Computed values

Calculations on La3 N6 V2 (I4/mmm) with phonons alone in r²SCAN, at 300 K yield an electron MFP at 300 K of 4.8 nm.
Calculations on Au2 Ba1 H1 (P-6m2) with phonons alone in r²SCAN, at 300 K yield an electron MFP at 300 K of 17.6 nm.
With phonons alone in PBEsol, at 300 K, we obtain for H3 Na1 Pt1 (Pm-3m) an electron MFP at 300 K of 96.4 nm.
Calculations on Sb3 Ti1 Y2 (R-3m) with phonons alone in PBEsol, at 300 K yield an electron MFP at 300 K of 6.4 nm.
With phonons alone in PBEsol, at 300 K, we obtain for Mo3 Ti1 (Fm-3m) an electron MFP at 300 K of 9.8 nm.
Calculations on Al2 Ga1 Pt2 (P-3m1) with phonons alone in PBEsol, at 300 K yield an electron MFP at 300 K of 23.0 nm.
With phonons alone in PBEsol, at 300 K, we obtain for As2 Co2 K1 (I4/mmm) an electron MFP at 300 K of 10.2 nm.
Calculations on D022 tantalum trialuminide with phonons alone in r²SCAN, at 300 K yield an electron MFP at 300 K of 34.9 nm.
Calculations on H2 Ir1 Sc2 (I4/mmm) with phonons alone in r²SCAN, at 300 K yield an electron MFP at 300 K of 16.7 nm.
With phonons alone in PBEsol, at 300 K, we obtain for ZrZnAl2 (P4/mmm) an electron MFP at 300 K of 23.9 nm.
Calculations on Pt2BeZn (P4/mmm) with phonons alone in PBEsol, at 300 K yield an electron MFP at 300 K of 29.8 nm.
Calculations on Ba1 H1 Hg1 Sb1 (P4/nmm) with phonons alone in PBEsol, at 300 K yield an electron MFP at 300 K of 9.0 nm.